First-principles data

Cu3O4 (space group P21/c, #14) | the study of a magnetic slab (r2SCAN) | m_surf − m_bulk for the most magnetic element: -0.19 Bohr magnetons
cubic perovskite SrCrO3 (space group Pm-3m), face: (0 0 1) | the study of a magnetic slab (r2SCAN) | m_surf − m_bulk for the most magnetic element: -0.31 Bohr magnetons